Simulation summary

RuLaSr$_2$O$_6$ (R-3, No. 148) by HSE06@PBE (remark: not the ground state) → maximum site-projected spin moment 2.008 Bohr magnetons